Compound  Method  Remark  Net spin moment (charge 0) [μB]  Distance from the Al atom to its nearest neighbour, S (charge 0) [Å]  Bader charge of the Al atom (charge 0) [e]  Net spin moment (charge -1) [μB]  Distance from the Al atom to its nearest neighbour, S (charge -1) [Å]  Bader charge of the Al atom (charge -1) [e]
aluminum atom replacing gallium in a free-standing GaS monolayer  HSE06 hybrid DFT  such sites, shapes and spins missed their lab check  0.0  2.29  2.15  1  2.29  2.12